HSE06 with spin-orbit coupling gives NaBaIrH6 in F-43m an E_g (HSE06+SOC) of 4.18 eV, a HSE06 valence-band split-off gap Δ_so of 0.596 eV, a valence-band-edge spin splitting calculated with HSE06 of 0.000 meV, a VBM k-linear spin-splitting strength (HSE06+SOC) of 0.00 eV Å, a HSE06 Rashba fraction of the VBM spin texture of 0.00 % and a HSE06 spin splitting at the conduction band minimum of 7 meV.